At the r2SCAN on HSE06 geometries level, the Be(Ga)–Si(Ga) complex in β-Ga2O3 (space group C2/m, #12) (charge +1, spin 1/2, on the Ga site with 4 O at a mean 1.84 Å and the Ga site with 4 O at a mean 1.84 Å, about Cs symmetry, nucleus: Ga with 6 O at 1.92 to 2.08 Å, 4.2 Å from the atom with the most spin, mean of 2 alike) (remark: the isotropic part lacks core polarization; in a test radical the isotropic part was over 25% off the all-electron value) shows an isotropic hf interaction constant a of ⁶⁹Ga of -6.27 MHz and a ⁶⁹Ga anisotropic hyperfine parameter b (A∥ = a + 2b) of 0.20 MHz.